First-principles data

With Meep, on r²SCAN, we obtain for InGa3BiSb3 (R3m) a WGP extinction ratio at 365 nm of 57.9 dB and a wire-grid polarizer transmittance at 365 nm of 58 %.
Calculations on HfTi2Mo3Si12 (C222) with r2SCAN yield a V/N of 13.9 Å^3/atom.
Calculations on the (101) surface of tetragonal La3Ti2Ge2Si2N11 (P4_2bc) with r2SCAN (remark: may be polar) yield a surface energy of 1.70 J/m².
Calculations on tetragonal CuBe2AlSe4 (I-4) with r2SCAN yield a net spin moment of 0.00 μB/atom.
With r2SCAN, we obtain for orthorhombic NdWN3 (Pna2_1) (temperature: 300) a largest eigenvalue of κ_lat (r2SCAN, phonon BTE, T = 300 K) of 6.85 W/(m K), a direction-averaged phonon thermal conductivity of the isotopically pure crystal at 300 K from the Boltzmann transport equation with r2SCAN of 6.09 W/(m K), a Γ_4ph/Γ_total of heat-carrying phonons at 300 K (r2SCAN, BTE) of 4.2 %, a r2SCAN BTE mean free path Λ50 at 50% thermal conductivity accumulation at 300 K of 35.3 nm, a lattice thermal conductivity κa at 300 K from r2SCAN BTE calculations of 5.51 W/(m K) and a κL along b at 300 K (r2SCAN, phonon BTE) of 6.85 W/(m K).
With r2SCAN, we obtain for MgGe3P2 (I-4m2) a V/N of 22.4 Å^3/atom.
With DD-RSH-CAM, we obtain for monoclinic Ca4MgAl10C10 (C2/m) a theoretical bandgap of 1.92 eV.
With r²SCAN+rVV10, we obtain for the (110) surface of orthorhombic Cs3SbTe4 (Pnma) (remark: perhaps lowered by a distortion) a surface energy of 0.27 J/m².
With Boltzmann equation in the hybrid HSE06, we obtain for orthorhombic Ba2GeO3(TeO3) (P2_12_12_1) (temperature: 300) a HSE06 mean relative line width of the phonon modes at 300 K from the Peierls-Boltzmann equation of 12.91 %.
Calculations on orthorhombic calcium metavanadate (CaV2O6) (Pbcn) with r²SCAN+U with the gap of HSE06, with independent particles yield a film k at 248 nm of 1.44 and a film n at 248 nm of 2.88.
With r²SCAN+U, we obtain for orthorhombic Cu2PdO4 (Imma) (remark: the magnetic order is undecided) a net spin moment of 0.29 μB/atom.
With r²SCAN+U, we obtain for rhombohedral Ni2O(O2) (R-3m) a theoretical smallest direct gap of 2.73 eV.
Calculations on Ga2O3 (Cmc21) with r²SCAN, for one domain at 0 K yield a magnitude of d33 along [001] of 2.3 pC/N.
Calculations on CsCoMn2O6 (P63/mcm) (temperature: 300) with Boltzmann equation in r²SCAN+U yield a r2SCAN+U average phonon linewidth-to-frequency ratio at 300 K of 0.7 % and a proportion of κ_lat due to intermode phonon tunnelling at 300 K (Boltzmann transport, r²SCAN+U) of 1.33 %.
With r2SCAN, we obtain for orthorhombic HfSnO4 (Pmn2_1) a lattice thermal conductivity κa at 300 K from r2SCAN BTE calculations of 32.36 W/(m K), a κL along b at 300 K (r2SCAN, phonon BTE) of 16.38 W/(m K), a κL along c at 300 K (r2SCAN-BTE) of 18.23 W/(m K), a r2SCAN BTE mean free path Λ50 at 50% thermal conductivity accumulation at 300 K of 72.8 nm, a direction-averaged phonon thermal conductivity of the isotopically pure crystal at 300 K from the Boltzmann transport equation with r2SCAN of 22.75 W/(m K) and a Γ_4ph/Γ_total of heat-carrying phonons at 300 K (r2SCAN, BTE) of 3.9 %.
Calculations on palmierite-type Ba3Nb2O8 (R-3m) with r2SCAN yield a shear modulus G of 27 GPa and an E of 73 GPa.